DFT results

formula	functional	remark	Hf-C distance in the transition state (breaking bond) [Å]	magnitude of the transition state's imaginary frequency (rigid slab) [cm-1]	net Bader charge on the adsorbate in the transition state [e]	zero-point correction to the forward barrier [eV]
reaction Hf(MeCp)2(CH3)* → Hf(MeCp)(CH3)* + (MeCp)* on Hf/N-terminated HfN(100)	rev-vdW-DF2	DFT didn't follow the whole path	3.05	67	-0.96	-0.16